Compound	Symmetry	Theory	Result
rhombohedral Se2 Te1	R-3m	r²SCAN+D3(BJ)	computed band gap Eg 0.2 eV
orthorhombic intermetallic CoPdNi4	Cmmm	PBEsol	unit-cell edge length a 3.550 Å; unit cell dimension b 10.60 Å; c lattice constant 3.562 Å; density ρ 9.913 g/cm^3; avg. NN distance rNN 2.471 Å; average distance d_avg from Pd to the 12 nearest atoms 2.527 Å